DFT results

Compound	Case	Functional	Remark	Result
bare C54-TiSi2(001)	surface Si atom (bonded to Si and 4 Ti, and to Ta of the adsorbate; level with the adsorbate-free surface's top heavy atom) beside intact adsorbed Ta(NtBu)(NEt2)3, coverage 0.64 per nm²	r2SCAN ΔSCF on r2SCAN+rVV10 geometries	its lab check passed, but had no case like this; the thin slab distorts; the surface is metastable, as it has a lower form; partly dissociated, with a bond stretched by over 18%; at best metastable, as a reacted form is lower; a bond of the surface opens	core-level Si 2p3/2 binding energy (from the Fermi level, calibrated to one measured line) 98.94 eV; core-level Si 2p3/2 binding-energy shift (relative to the substrate's own line) -0.03 eV; initial-state part of the Si 2p3/2 shift (relative to the substrate's own line) 0.07 eV; final-state (screening) part of the Si 2p3/2 shift (relative to the substrate's own line) -0.10 eV
pristine β-Si3N4(0001)	surface Si atom (bonded to 3 N, and to N of the adsorbate; 0.2 Å below the adsorbate-free surface's top heavy atom; one of 3 alike) beside intact adsorbed Hf(NEtMe)4, surface coverage 0.67 nm⁻²	HSE06 ΔSCF on r2SCAN+rVV10 geometries	its lab check passed, but had no case like this; the surface is metastable, as it has a lower form; partly dissociated, with a bond stretched by over 18%	core-level Si 2p3/2 binding energy (from the vacuum level of the adsorbate-free surface, calibrated to one measured line) 107.11 eV; core-level Si 2p3/2 binding-energy shift (relative to the substrate's own line) 0.30 eV
adsorbate-free Co(0001)	Si atom (bonded to 3 H and N, and to 2 Co of the surface) of intact adsorbed trisilylamine, surface coverage 1.19 nm⁻²	PBEsol ΔSCF on r2SCAN+rVV10 geometries	its lab check passed, but had no case like this; at best metastable, as a reacted form is lower	core-level Si 2p3/2 binding energy (from the Fermi level, calibrated to one measured line) 100.42 eV
structurally distorted (100)-oriented cubic TaN with a bare surface	Si atom (bonded to 2 H and 2 N, and to N of the surface) of intact adsorbed SiH2(NEt2)2, surface coverage 0.65 nm⁻²	r2SCAN ΔSCF on r2SCAN+rVV10 geometries	its lab check passed, but had no case like this; the thin slab distorts; the surface is metastable, as it has a lower form; the slab is probably too thin, so it may be 0.4 eV off	core-level Si 2p3/2 binding energy (from the Fermi level, calibrated to one measured line) 102.24 eV
hydroxylated α-cristobalite SiO2(101) (single silanols, 4.9 OH/nm²)	Si atom (in C6H18Cl2GeSbSi2; bonded to 3 C and Sb; one of 2 alike) of the adsorbed product of the step O-GeCl3* + Sb(SiMe3)3 → O-GeCl2(Sb(SiMe3)2)* + SiMe3Cl (earlier: GeCl4 binds at O-H and loses Cl as HCl), surface coverage 0.61 nm⁻²	PBEsol ΔSCF on r2SCAN+rVV10 geometries	its lab check passed, but had no case like this; the product may have lower forms; less sure, as electrons probably drifted into a level that the hole pulls down	core-level Si 2p3/2 binding energy (from the vacuum level of the adsorbate-free surface, calibrated to one measured line) 105.72 eV; core-level Si 2p3/2 binding-energy shift (relative to the substrate's own line) -2.68 eV
(0001) face of wurtzite-structure ZnO after hydroxylation, carrying 5.6 OH bridges per nm²	Si atom (bonded to N and 3 C) of intact adsorbed SiMe3(NMe2), surface coverage 0.92 nm⁻²	PBEsol ΔSCF on r2SCAN+rVV10 geometries	its lab check passed, but had no case like this; the slab has an unscreened polarization field; the slab's own field lowers the top's lines by roughly 0.2 eV against the substrate's; a bond of the surface opens	core-level Si 2p3/2 binding energy (from the vacuum level of the adsorbate-free surface, calibrated to one measured line) 104.81 eV
bare Mo(110)	Si atom (bonded to 3 O and C) of intact adsorbed (3-aminopropyl)triethoxysilane, coverage 0.65 per nm²	PBEsol ΔSCF on r2SCAN+rVV10 geometries	its lab check passed, but had no case like this	core-level Si 2p3/2 binding energy (from the Fermi level, calibrated to one measured line) 102.47 eV
bare NiSi (010) substrate (Pnma axes, b < a, c)	surface Si atom (bonded to 4 Ni and Si, and to Al of the adsorbate; 0.2 Å above the adsorbate-free surface's top heavy atom) beside intact adsorbed AlMeCl2, surface coverage 0.89 nm⁻²	r2SCAN ΔSCF on r2SCAN+rVV10 geometries	its lab check passed, but had no case like this; the thin slab distorts; the surface is metastable, as it has a lower form; at best metastable, as a reacted form is lower	core-level Si 2p3/2 binding energy (from the Fermi level, calibrated to one measured line) 98.84 eV; core-level Si 2p3/2 binding-energy shift (relative to the substrate's own line) -0.73 eV; initial-state part of the Si 2p3/2 shift (relative to the substrate's own line) -0.70 eV; final-state (screening) part of the Si 2p3/2 shift (relative to the substrate's own line) -0.03 eV
pristine surface of amorphous Al2O3	Si atom (in C4H12NSi; bonded to N and 2 C, and to O of the surface) of reacted SiMe3(NMe2) (split into C4H12NSi (on Al and O) and CH3 (on Al)), surface coverage 0.90 nm⁻²	HSE06 ΔSCF on r2SCAN+rVV10 geometries	its lab check passed, but had no case like this; one small patch, and a learned potential made the glass; other products may be lower	core-level Si 2p3/2 binding energy (from the vacuum level of the adsorbate-free surface, calibrated to one measured line) 107.43 eV
bare Ta(110)	Si atom (in ClSi; bonded to Cl, and to 4 Ta of the surface) of reacted SiCl4 (split into ClSi (on Ta) and 3 × Cl (on Ta)), coverage 0.81 per nm²	r2SCAN ΔSCF on r2SCAN+rVV10 geometries	its lab check passed, but had no case like this; other products may be lower	core-level Si 2p3/2 binding energy (from the Fermi level, calibrated to one measured line) 98.90 eV
clean InP(110) slab	Si atom (in Cl5Si2; bonded to 2 Cl and Si, and to P of the surface) of reacted Si2Cl6 (split into Cl5Si2 (on P) and Cl (on In)), surface coverage 0.68 nm⁻²	PBEsol ΔSCF on r2SCAN+rVV10 geometries	its lab check passed, but had no case like this; other products may be lower	core-level Si 2p3/2 binding energy (from the vacuum level of the adsorbate-free surface, calibrated to one measured line) 106.91 eV
clean MgO(100) slab	Si atom (bonded to 4 O, and to O of the surface) of intact adsorbed Si(OEt)4, surface coverage 0.71 nm⁻²	PBEsol ΔSCF on r2SCAN+rVV10 geometries	its lab check passed, but had no case like this	core-level Si 2p3/2 binding energy (from the vacuum level of the adsorbate-free surface, calibrated to one measured line) 106.91 eV
bare TiN(100)	Si atom (in Cl3Si; bonded to 3 Cl, and to Ti of the surface; one of 2 alike) of the adsorbed product of the step Si2Cl6 → SiCl3* + SiCl3* (SiCl3 = trichlorosilyl), coverage 0.86 per nm²	r2SCAN ΔSCF on r2SCAN+rVV10 geometries	its lab check passed, but had no case like this; the product may have lower forms	core-level Si 2p3/2 binding energy (from the Fermi level, calibrated to one measured line) 101.96 eV
clean Si0.5Ge0.5(100)-p(2×2) with buckled dimers	surface Si atom (bonded to Si and 2 Ge, and to F of the adsorbate; 0.5 Å below the adsorbate-free surface's top heavy atom; one of 2 alike) beside reacted ClF3 (split into Cl (on Ge) and 3 × F (on Si)), surface coverage 0.82 nm⁻²	HSE06 ΔSCF on r2SCAN+rVV10 geometries	one random arrangement of the alloy; other products may be lower	core-level Si 2p3/2 binding energy (from the vacuum level of the adsorbate-free surface, calibrated to one measured line) 105.31 eV; core-level Si 2p3/2 binding-energy shift (relative to the substrate's own line) 1.09 eV
amorphous HfO2 surface with OH at an areal density of 6.7 nm⁻²	Si atom (in CH3Cl2Si; bonded to C and 2 Cl, and to O of the surface) of reacted SiMeCl3 (split into CH3Cl2Si (on O) and Cl (on Hf)), surface coverage 0.84 nm⁻²	PBEsol ΔSCF on r2SCAN+rVV10 geometries	its lab check passed, but had no case like this; one small patch, and a learned potential made the glass; other products may be lower	core-level Si 2p3/2 binding energy (from the vacuum level of the adsorbate-free surface, calibrated to one measured line) 107.10 eV
clean Cu2O(111) slab	Si atom (bonded to N and 3 C) of intact adsorbed SiMe3(NMe2), surface coverage 0.81 nm⁻²	HSE06 ΔSCF on r2SCAN+rVV10 geometries	its lab check passed, but had no case like this; another termination may be more stable; the surface is metastable, as it has a lower form	core-level Si 2p3/2 binding energy (from the vacuum level of the adsorbate-free surface, calibrated to one measured line) 106.36 eV